V_O–N pair near the orthorhombic HfO2(100)/amorphous SiO2 heterointerface, depth into orthorhombic HfO2 from interface 1: 0.3 Å by r2SCAN (remark: one site in one model; includes a wider rearrangement of the stack; not checked against measurements) → binding energy with respect to atomic N (positive = exothermic binding), q = +2 → +2 1.81 eV, binding energy with respect to atomic N (positive = exothermic binding), q = +1 → +1 4.09 eV
V_O–N pair near the orthorhombic Hf0.5Zr0.5O2(100)/amorphous Al2O3 heterointerface, 0.0 Å into the a-Al2O3 from interface 1 by HISS (remark: one site in one model; a lower structure may be missing; not checked against measurements) → binding energy with respect to atomic N (positive = exothermic binding), q = +2 → +2 1.51 eV, binding energy (positive if bound) relative to a free N atom (Fermi level at mid-gap of orthorhombic Hf0.5Zr0.5O2) 2.59 eV
regular C-C bond with an additional N near the polar 4H-SiC/SiO2 interface (model 4), in the 4H-SiC, 1.1 Å away from interface 1 with SiO2, Si face (0001) by HSE06 (remark: one site in one model; the passivant doesn't stay bonded at the defect; the defect moves or rebonds away from this site; includes a wider rearrangement of the stack; not checked against measurements) → binding energy with respect to atomic N (positive = exothermic binding), q = 0 → 0 3.56 eV, nitrogen binding energy referenced to the isolated atom (Fermi energy at the center of the 4H-SiC bandgap, positive if favorable) 3.56 eV
V_O–N complex near the a-Al2O3/a-InGaZnO4 interface, 5.1 Å into the a-Al2O3 from interface 2 by r2SCAN (remark: one site in one model; includes a wider rearrangement of the stack; a lower structure may be missing; the defect moves or rebonds away from this site; a nearby site is lower; a lower state of another sort isn't counted; an unsure charge correction; not checked against measurements) → binding energy of N relative to a free N atom (positive if bound), Fermi level at midgap of amorphous InGaZnO4 2.97 eV
an O vacancy with added N near the interface of amorphous HfO2 on amorphous InGaZn4O7, 0.2 Å into the amorphous HfO2 from interface 1 by HISS (remark: one site in one model; the defect moves or rebonds away from this site; a lower structure may be missing; includes a wider rearrangement of the stack; not checked against measurements) → binding energy with respect to atomic N (positive = exothermic binding), q = +2 → +2 1.99 eV
ordinary bond between two Si atoms with extra N close to where SiO2 meets the (001) face of silicon (interface model 3), d_int = 1.6 Å (in Si, from interface #1) by HISS (remark: one site in one model; its rebonding leaves an atom further out short of a bond; not checked against measurements) → binding energy with respect to atomic N (positive = exothermic binding), q = 0 → 0 5.58 eV, E_bind (isolated N atom reference, E_F = E_CBM(Si), > 0 if bound) 6.00 eV
an O vacancy with added N near the interface of Al2O3 on cation-terminated In0.5Ga0.5As(001), 0.1 Å into the In0.5Ga0.5As from interface 1, the upper cation-terminated (001) face of In0.5Ga0.5As against Al2O3 by HISS (remark: one site in one model; includes a wider rearrangement of the stack; not checked against measurements) → binding energy with respect to atomic N (positive = exothermic binding), q = +1 → +1 4.48 eV, binding energy with respect to atomic N (positive = exothermic binding), q = 0 → 0 3.58 eV, binding energy with respect to atomic N (positive = exothermic binding), q = -1 → -1 6.39 eV, E_bind(N) (relative to the isolated atom, ε_F at the VBM of In0.5Ga0.5As, positive if exothermic) 4.21 eV, E_bind(N) (isolated-atom reference, exothermic positive, E_F at midgap of In0.5Ga0.5As) 3.79 eV, binding energy relative to an isolated N atom with the Fermi level at the conduction band minimum of In0.5Ga0.5As (positive = bound) 4.03 eV
V_O–N complex near the a-ZrO2/a-SiO2 interface, 1.2 Å into the a-ZrO2 from interface 1 by HISS (remark: one site in one model; the defect moves or rebonds away from this site; a lower structure may be missing; includes a wider rearrangement of the stack; not checked against measurements) → binding energy with respect to atomic N (positive = exothermic binding), q = +2 → +2 1.27 eV
V_O–N complex near the a-SiO2/a-InGaZnO4 interface, 1.2 Å into the a-InGaZnO4 from interface 2 by HISS (remark: one site in one model; includes a wider rearrangement of the stack; a lower structure may be missing; the defect moves or rebonds away from this site; an unsure charge correction; not checked against measurements) → binding energy of N relative to a free N atom (positive if bound), Fermi level at midgap of amorphous InGaZnO4 4.30 eV